When WNb2B6 (R-3m) is calculated with TPSS (remark: doubtful: it includes the strain energy of another functional's geometry), the excess enthalpy over a mechanical mixture of P6/mmm NbB2 and P6/mmm WB2 is -0.647 meV/atom.